When Sc2PtSi2 (P4/mbm) is calculated with DFT-r2SCAN, the smallest silicon–silicon separation d_min is 2.40 Å, the nearest-neighbour bond length d(Pt–Si) is 2.45 Å and the nearest-neighbour bond length d(Sc–Si) is 2.73 Å.
We ran r²SCAN+U on NaCo(CO3)(PO4) (P21) and found that its nearest-neighbour bond length d(C–O) is 1.22 Å, its nearest-neighbour bond length d(P–O) is 1.52 Å, its nearest-neighbour bond length d(Co–O) is 1.82 Å and its nearest-neighbour bond length d(Na–O) is 2.25 Å.
We ran DFT-r2SCAN on Sc2Se3 (Immm) and found that its nearest-neighbour bond length d(Sc–Se) is 2.68 Å.
We ran DFT-r2SCAN on NaOsAsO6 (C2) and found that its nearest-neighbour bond length d(As–O) is 1.78 Å, its nearest-neighbour bond length d(Os–O) is 1.84 Å and its nearest-neighbour bond length d(Na–O) is 2.38 Å.
We ran DFT-r2SCAN on Ti5ZnBi2 (I4/mcm) and found that its smallest titanium–titanium separation d_min is 2.62 Å, its smallest zinc–zinc separation d_min is 2.62 Å, its nearest-neighbour bond length d(Ti–Zn) is 2.73 Å and its nearest-neighbour bond length d(Ti–Bi) is 2.80 Å.
When HfCoNiSn (F-43m) is calculated with DFT-r2SCAN, the nearest-neighbour bond length d(Co–Sn) is 2.70 Å, the nearest-neighbour bond length d(Hf–Co) is 2.70 Å and the nearest-neighbour bond length d(Hf–Ni) is 2.70 Å.
We ran r²SCAN+rVV10 on BaAu2Se2 (I41/amd) and found that its nearest-neighbour bond length d(Au–Se) is 2.43 Å and its nearest-neighbour bond length d(Ba–Se) is 3.25 Å.
When Li4SnO4 (Cmcm) is calculated with DFT-r2SCAN, the nearest-neighbour bond length d(Li–O) is 1.92 Å and the nearest-neighbour bond length d(Sn–O) is 1.97 Å.
When LiYbBi (P63mc) is calculated with r²SCAN+rVV10, the nearest-neighbour bond length d(Li–Bi) is 2.76 Å, the nearest-neighbour bond length d(Li–Yb) is 3.13 Å and the nearest-neighbour bond length d(Yb–Bi) is 3.20 Å.
When C9H14BrCl3 (P-1) is calculated with r²SCAN+rVV10, the nearest-neighbour bond length d(C–H) is 1.09 Å, the smallest carbon–carbon separation d_min is 1.51 Å, the nearest-neighbour bond length d(C–Cl) is 1.79 Å and the nearest-neighbour bond length d(C–Br) is 2.01 Å.
We ran r²SCAN+rVV10 on RbCdIn2Br5 (I4/mcm) and found that its nearest-neighbour bond length d(Cd–Br) is 2.61 Å, its nearest-neighbour bond length d(In–Br) is 3.20 Å and its nearest-neighbour bond length d(Rb–Br) is 3.53 Å.
We ran DFT-r2SCAN on GdYP2 (R-3m) and found that its nearest-neighbour bond length d(Y–P) is 2.85 Å and its nearest-neighbour bond length d(Gd–P) is 2.86 Å.
We ran DFT-r2SCAN on MgZnIn (F-43m) and found that its nearest-neighbour bond length d(Mg–Zn) is 2.76 Å and its nearest-neighbour bond length d(Zn–In) is 2.76 Å.
When Sr3Au8Bi (R3m) is calculated with DFT-r2SCAN, the smallest gold–gold separation d_min is 2.82 Å, the nearest-neighbour bond length d(Sr–Au) is 3.24 Å and the nearest-neighbour bond length d(Au–Bi) is 3.34 Å.
When TaMo6 (R-3) is calculated with DFT-r2SCAN, the smallest molybdenum–molybdenum separation d_min is 2.72 Å and the smallest tantalum–tantalum separation d_min is 2.76 Å.
When FrBiMgTe3 (P21/m) is calculated with r²SCAN+rVV10, the nearest-neighbour bond length d(Mg–Te) is 2.78 Å, the nearest-neighbour bond length d(Bi–Te) is 2.97 Å and the nearest-neighbour bond length d(Fr–Te) is 3.90 Å.
When Ti3Mn2Ir (P4/mmm) is calculated with DFT-r2SCAN, the nearest-neighbour bond length d(Ti–Mn) is 2.55 Å and the nearest-neighbour bond length d(Ti–Ir) is 2.68 Å.
When Zr3Rh2Cu (P4/mmm) is calculated with DFT-r2SCAN, the nearest-neighbour bond length d(Zr–Cu) is 2.83 Å and the nearest-neighbour bond length d(Zr–Rh) is 2.83 Å.
When La2NiSn4 (Amm2) is calculated with DFT-r2SCAN, the nearest-neighbour bond length d(Ni–Sn) is 2.51 Å, the smallest tin–tin separation d_min is 2.91 Å and the nearest-neighbour bond length d(La–Sn) is 3.35 Å.
We ran DFT-r2SCAN on WMn2B (Cmcm) and found that its nearest-neighbour bond length d(Mn–B) is 2.14 Å and its nearest-neighbour bond length d(W–B) is 2.36 Å.
We ran DFT-r2SCAN on Ce3PbSn6 (Cmmm) and found that its smallest tin–tin separation d_min is 3.02 Å, its nearest-neighbour bond length d(Ce–Pb) is 3.27 Å and its nearest-neighbour bond length d(Ce–Sn) is 3.27 Å.
When La4Zn3Si5 (P-6m2) is calculated with DFT-r2SCAN, the smallest silicon–silicon separation d_min is 2.42 Å, the nearest-neighbour bond length d(Zn–Si) is 2.42 Å and the nearest-neighbour bond length d(La–Si) is 3.21 Å.
When K2AcPuO6 (P21/c) is calculated with DFT-r2SCAN, the nearest-neighbour bond length d(Pu–O) is 2.01 Å, the nearest-neighbour bond length d(Ac–O) is 2.46 Å and the nearest-neighbour bond length d(K–O) is 2.79 Å.
When SrSnSe2 (R-3m) is calculated with r²SCAN+rVV10, the nearest-neighbour bond length d(Sn–Se) is 3.05 Å and the nearest-neighbour bond length d(Sr–Se) is 3.10 Å.
We ran DFT-r2SCAN on MgPdSn (Pnma) and found that its nearest-neighbour bond length d(Pd–Sn) is 2.65 Å and its nearest-neighbour bond length d(Mg–Pd) is 2.77 Å.
When LaIrGeSi (Cmcm) is calculated with DFT-r2SCAN, the nearest-neighbour bond length d(Ir–Ge) is 2.44 Å, the nearest-neighbour bond length d(Ir–Si) is 2.44 Å and the nearest-neighbour bond length d(La–Si) is 3.24 Å.
We ran DFT-r2SCAN on CrNiPt2 (Pmmm) and found that its nearest-neighbour bond length d(Ni–Pt) is 2.65 Å and its nearest-neighbour bond length d(Cr–Pt) is 2.67 Å.
When La3ScSb2 (Immm) is calculated with r²SCAN+rVV10, the nearest-neighbour bond length d(Sc–Sb) is 3.18 Å, the nearest-neighbour bond length d(La–Sc) is 3.26 Å and the nearest-neighbour bond length d(La–Sb) is 3.31 Å.
We ran DFT-r2SCAN on AcMgReO6 (P312) and found that its nearest-neighbour bond length d(Re–O) is 1.87 Å, its nearest-neighbour bond length d(Mg–O) is 2.05 Å and its nearest-neighbour bond length d(Ac–O) is 2.52 Å.
When LiMoO2(AsO4) (Pna21) is calculated with DFT-r2SCAN, the nearest-neighbour bond length d(As–O) is 1.68 Å, the nearest-neighbour bond length d(Mo–O) is 1.69 Å and the nearest-neighbour bond length d(Li–O) is 1.97 Å.
We ran DFT-r2SCAN on Ca2Rh3P3 (Pmmn) and found that its smallest phosphorus–phosphorus separation d_min is 2.25 Å, its nearest-neighbour bond length d(Rh–P) is 2.26 Å, its nearest-neighbour bond length d(Ca–P) is 3.00 Å and its nearest-neighbour bond length d(Ca–Rh) is 3.02 Å.
We ran DFT-r2SCAN on Hf2Au3 (P4/nmm) and found that its nearest-neighbour bond length d(Hf–Au) is 2.87 Å and its smallest gold–gold separation d_min is 2.88 Å.